Computed values

- gaseous GeEt4, name: tetraethylgermane: ωB97X-D3(BJ) Hirshfeld charge on Ge 0.38 e, net Hirshfeld charge on each C2H5 ligand -0.10 e
- an adlayer of C2H5 on Ru(0001), 1.02 nm² cell: optB88-vdW//rev-vdW-DF2 (remark: at best metastable in rev-vdW-DF2; a forced packing, past saturation) integral formation energy per adsorbate at 9.8 nm⁻², CH4(g)/H2(g) references 1.89 eV, integral formation energy per adsorbate at 10.8 nm⁻², CH4(g)/H2(g) references 2.33 eV
- Mo(110) (clean surface), reaction GaMe3 → C3H8Ga* + H* (by C-H scission; GaMe3 = trimethylgallium) at a full inhibitor layer of butanethiol (bound by BuSH → C4H9S* + ½ H2; 5.9 per nm²), less one molecule per cell,, surface cell area 1.54 nm²: r2SCAN+rVV10 (remark: not checked against measurements; other bonds change too) ΔE_rxn (separated reactants → adsorbed products) -0.88 eV
- cubic diamond (carbon), silicon at a substitutional site, lowest-energy structure taken separately for each charge: HSE06 one third of the trace of the isotropic elastic dipole tensor, Tr(P)/3, in the 0 charge state (positive if the defect expands the lattice) 26.0 eV
- Ge(100) slab with HF uptake of 3.1 molecules per square nanometre, built from the bare p(2×2) surface with buckled dimers, removal of one surface atom as GeF(g), 1.28 nm² supercell: HSE06//r2SCAN+rVV10 (remark: not checked against measurements; an upper bound) removal energy at the easiest site found, with any ligands taken from the surface 4.78 eV
- solid Sr(thd)2(thf)4, molecular crystal, space group C2/c, Z = 2 in the primitive cell: PBE0-D4//rev-vdW-DF2 (remark: the same calculation in rev-vdW-DF2 missed its lab check on differences between like compounds) static sublimation energy without vibrational contributions 161.9 kJ mol⁻¹, subl. enthalpy (298 K, ΔE_static − 2RT approximation) 157.0 kJ mol⁻¹, ΔE_disp (D4 part of the static sublimation energy) 196.1 kJ mol⁻¹
- amorphous In-Ga-Zn oxide (In:Ga:Zn = 10:1:1), In atom (bonded to 4 O; to 5 O without the defect; 2.25 Å from the defect) at an O vacancy (charge 0; the missing O was bonded to 3 In; nearest metals In at 1.4 Å, In at 2.1 Å, In at 2.2 Å, In at 3.2 Å and In at 3.6 Å): r2SCAN (remark: such values missed their lab check, which had only other elements; a learned potential made the glass) C_Q(¹¹⁵In) -280 MHz, ηQ 0.29
- Pca2₁ ZrO2 with 3.12% Ba on cation sites, compensated by vacancies on 1.56% of O sites, ε = +1% (biaxial), (111) film, Zr31BaO63 SQS supercell, uniform P reversal, spacer and polar layers trading places: PBEsol (remark: not checked against measurements) activation barrier for ferroelectric switching 47.0 meV per formula unit, energy of the switched state referenced to the as-built state, dopants staying on the same sites 22.2 meV per formula unit, spontaneous polarisation along c, taken as half the switched charge 47.5 μC/cm²
- InGaZnO4 in a low-density amorphous state at 5.24 g/cm³, Ga atom (bonded to 4 O at 1.82 to 1.88 Å) (the lower in coupling of 2 such), defect-free, melt-quenched sample 3: r2SCAN (remark: such values missed their lab check; a learned potential made the glass) ⁷¹Ga quadrupole coupling C_Q (eQV_zz/h) 14.3 MHz, ηQ 0.48
- phosphosilicate glass with one P to eight Si (modelled as Si32P4O74), reaction P=O + NH3 → P(NH2)-OH of one molecule with one P=O bond, at one 1.45 Å bond picked for a low transition state, with the attacked P bonded to 4 O, and the double bond's O to 1 P: r2SCAN+rVV10 (remark: the glass is a bond-switching model) ZPE correction to the TS energy (relative to the gas-phase molecule and the empty glass) 0.01 eV, ΔE_ZPE for the reaction (starting from the free gas and the empty glass) 0.12 eV
- Pca2₁ HfO2 with 3.12% Sr on cation sites, compensated by vacancies on 1.56% of O sites, (001)-oriented film at -1% biaxial strain, single Hf31SrO63 special quasirandom structure: r2SCAN+rVV10 (remark: not checked against measurements) mean static k value at fixed strain 20.2, film k value (static, out-of-plane, fixed strain) 21.4, mean optical dielectric constant 4.69, static dielectric constant along the long a axis at fixed strain 18.2, low-frequency dielectric constant along [010], clamped cell 21.0, low-frequency dielectric constant along [001], the polar axis, at constant strain 21.4
- bare Cu(111), reaction HfCp(NMe2)3 → Hf(C5H5)(NMe2)2* + NMe2* (HfCp(NMe2)3 = (cyclopentadienyl)tris(dimethylamido)hafnium) at a full inhibitor layer of pyrrole (bound by pyrrole → C4H4N* + ½ H2; 4.0 per nm²), 1.48 nm² cell: rev-vdW-DF2//r2SCAN+rVV10 (remark: not checked against measurements; a product has no bond to the surface, and might desorb; the inhibitors move aside, over an unknown barrier) ΔE_rxn (separated reactants → adsorbed products) -0.57 eV
- AlH(Me-amd) on Al/Sc-terminated Al3Sc(111), Me-amd: N,N'-dimethylacetamidinate: r2SCAN+rVV10//rev-vdW-DF2 (remark: the same calculation in rev-vdW-DF2 missed its lab check) formation energy relative to Al(s), CH4(g), NH3(g) and H2(g) 2.89 eV
- amorphous In-Ga oxide (In:Ga = 1:1), Ga atom (bonded to 4 O; 3.79 Å from the defect) at an O vacancy (charge +2; the missing O was bonded to 3 In and 1 Ga; nearest metals In at 2.2 Å, Ga at 2.3 Å, In at 2.5 Å, In at 2.6 Å and Ga at 3.8 Å): HSE06 on r2SCAN geometries (remark: such values missed their lab check; a learned potential made the glass) ⁷¹Ga quadrupole coupling C_Q (eQV_zz/h) -25.0 MHz
- AuCu3 (space group Pm-3m, no. 221), shear displacement of 1/2[110] across the (001) slip plane, cut between adjacent atomic planes with a spacing of 1.87 Å: LDA on r2SCAN geometries (remark: not checked against measurements) unstable stacking energy, atoms relaxed only perpendicular to the fault plane 807 mJ/m², GSFE at full slip (normal relaxation only) 53.9 mJ/m²
- S-atom loss on electron ionization of gaseous GeS2 (products: GeS⁺ + S + 2 e⁻): CCSD(T)//ωB97X-D3(BJ) (remark: not checked against measurements) thermochemical reaction threshold ΔE(0 K) 12.65 eV
- pseudomorphic Ni overlayer on Pd(100), 1 ML coverage: r2SCAN+rVV10 (remark: the slab's magnetism may be an artefact) electronic work function (EWF) 4.63 eV, nearest-neighbour distance between first-layer atoms and substrate Pd atoms 2.52 Å, QTAIM (Bader) charge per atom of the first layer 0.22 e, magnitude of the Hirshfeld spin moment per top-layer atom 1.11 μ_B, surface d-band center vs. EF, top layer -1.81 eV
- H-atom loss on electron ionization of gaseous WH2F (products: WHF⁺ + H + 2 e⁻): r2SCAN-D4//ωB97X-D3(BJ) (remark: not checked against measurements) thermochemical reaction threshold ΔE(0 K) 11.35 eV
- CN on Te's site in free-standing monolayer 2H-MoTe2: HSE06 most positive stable charge state 1 e, lower end of the range of stable charges -1 e
- the gas-phase dissociative ionization e⁻ + C3F8 → n-C3F7 + F⁺ + 2 e⁻, parent molecule: octafluoropropane: PBE0-D3(BJ)//ωB97X-D3(BJ) thermochemical reaction threshold ΔE(0 K) 22.55 eV
- HfO2(-111) (monoclinic, clean surface), N atom (bonded to 2 C and Hf, and to Hf of the surface; N-C 1.46 to 1.48 Å, N-Hf 2.34 Å, N-surface Hf 2.38 Å) of intact adsorbed HfCp(NMe2)3, adsorbate coverage of 0.76 per nm²: r2SCAN ΔSCF on r2SCAN+rVV10 geometries (remark: not checked against measurements) N 1s core-level shift (CLS) from the N site with 2 C and one Hf as bonded neighbors in gas-phase Hf(C5H5)(NMe2)3 0.56 eV, initial-state N 1s binding-energy shift vs. N bound to 2 C and Hf in gas-phase CpHf(NMe2)3 1.64 eV, screening part of the nitrogen 1s core-level shift measured from N with 2 C and one Hf as bonded neighbours in CpHf(NMe2)3 vapour -1.08 eV
- methylated amorphous SiO2 as a model for SiOCH, with 2.8 Si–CH3 nm⁻² and 1.4 OH nm⁻², reaction Mo(MeCp)(CO)2(NO) → Mo(MeCp)(CO)(NO)* + CO (Mo(MeCp)(CO)2(NO) = dicarbonyl(methylcyclopentadienyl)(nitrosyl)molybdenum), 1.45 nm² supercell, gas pressure 10 Pa: transition-state theory on ωB97M-V//r2SCAN+rVV10 (remark: r2SCAN+rVV10 missed its lab check on sticking probabilities; from a constrained structure, not a true saddle; one patch of a glass that a learned potential made; the slab may have a lower form; with estimated vibrations) log10 k_fwd (k_fwd in s⁻¹, adsorbed reactant) at 250 °C -4.1
- fluorine–germanium neutral-atom pair in isolation, lowest potential curve found, separated-atom asymptote set to zero: scalar-relativistic r2SCAN (remark: not checked against measurements) interatomic potential energy U(r) at r = 0.45 Å 783.5 eV, interatomic potential energy U(r) at r = 0.5 Å 572.2 eV, interatomic potential energy U(r) at r = 0.6 Å 324.7 eV, interatomic potential energy U(r) at r = 0.7 Å 195.2 eV, interatomic potential energy U(r) at r = 0.8 Å 117.4 eV, interatomic potential energy U(r) at r = 0.9 Å 67.02 eV
- silicon–thallium neutral-atom pair in isolation, energy: CM frame, scattering: classical, potential: repulsive part, state: lowest found: scalar-relativistic CCSD(T) (remark: not checked against measurements) σMT(E = 100 eV) 4.19 Å², σMT(E = 300 eV) 2.60 Å², σMT(E = 1000 eV) 1.38 Å²
- ZrCu2Cd (space group Fm-3m), r2SCAN structure: LAK + Boltzmann transport with a constant mean free path (remark: the same calculation in r2SCAN missed its lab check) Hall carrier concentration nH at 295 K (from the magnitude of the mean RH) 1.61 ×10²² cm⁻³, Hall mobility μH at 295 K per nanometer of mean free path 2.40 cm2/V·s
- Ga2O3 in the amorphous phase, O atom (of a hydroxyl; neighbours Ga at 1.86 Å (which has 4 O), Ga at 1.96 Å (5 O); H at 0.994 Å; 0.99 Å from the defect) at interstitial H (charge +1; as a hydroxyl; nearest metals Ga at 2.4 Å, Ga at 2.5 Å, Ga at 2.6 Å, Ga at 2.7 Å and Ga at 3.2 Å), broadening = 1 eV, energy calibrated to expt. ZnO peak: r2SCAN with a full core hole (remark: such values missed their lab check; a learned potential made the glass) onset energy of the oxygen K-edge NEXAFS spectrum at the 0.25 Mb level 534.26 eV, spectral centroid Ec of the oxygen K-edge absorption in the range 528 to 548 eV 539.72 eV, oxygen K-edge absorption peak energy (1st of 2 peaks) 536.0 eV, hν at the 2nd of 2 O K-edge absorption maxima 539.0 eV
- w-aluminum nitride, oxygen on the nitrogen site complexed with an aluminum vacancy, charge 0, spin 1, about Cs symmetry, nucleus: Al with 4 N at 1.83 to 1.92 Å, 4.54 Å from the atom with the most spin: DD-PBE0 on HSE06 geometries (remark: the isotropic part lacks core polarization) isotropic component of the aluminum-27 hyperfine interaction -4.47 MHz, ²⁷Al anisotropic hyperfine constant b (A∥ = a + 2b) 0.46 MHz
- bcc Mo(110) / C2/m Al8Mo3(010) junction, lower crystal first, 26:2 ratio of surface cells, max. strain 1.5%, 16° between close-packed directions of adjacent crystals: LAK + Landauer transport (remark: the same calculation in r2SCAN missed its lab check on sharp joins of pure metals; an idealized interface; sensitive to the cell, as the crystal has few channels) resistance–area product (RA) 75.0 fΩ m², average electron reflection coefficient, incident from the bottom Mo 99.1 %, R̄ (incident from the upper Al8Mo3) 45.4 %, areal Landauer conductance 0.009632 ×10¹⁵ S/m²
- corundum (alumina), interstitial germanium (Ge(i)) diffusion, path: the lowest for long-range travel, charge +4: r2SCAN (remark: a rival form or path lies close; not checked against measurements) minimum eigenvalue of ΔPij = Pij(saddle) − ⟨Pij(ground state)⟩, averaged over orientations, P being the elastic dipole tensor (positive for expansion) 1.5 eV, middle principal value of the elastic dipole difference between the transition state and the orientational average of the ground state, positive for expansion 8.7 eV, highest principal value of the activation elastic dipole tensor (saddle point minus orientation-averaged ground state, positive for expansion) 23.6 eV
- Pca2_1 ZrO2:(Y,Ge) with 6.25% Y and 3.12% Ge on the cation sublattice and 1.56% charge-compensating V_O on the O sublattice, unstressed, one Zr29Y2GeO63 SQS, uniform polarization inversion, SA-type oxygen displacement across the cation planes, Pbcm structure on the path: r2SCAN (remark: not checked against measurements) activation barrier for ferroelectric switching 137.5 meV per formula unit, energy of the switched state referenced to the as-built state, dopants staying on the same sites 7.9 meV per formula unit, spontaneous polarisation along c, taken as half the switched charge 71.1 μC/cm²
- SrNi2P4 (space group Fddd), r2SCAN structure, axes a < b < c: r2SCAN with spin–orbit coupling areal ballistic conductance for transport normal to the (111) plane 0.302 ×10¹⁵ S/m²
- gaseous GeMe(NH2), name: amido(methyl)germanium: B2GP-PLYP-D3(BJ)//ωB97X-D3(BJ) (remark: not checked against measurements) ionization energy without geometry relaxation 8.51 eV, first adiabatic ionization energy 8.12 eV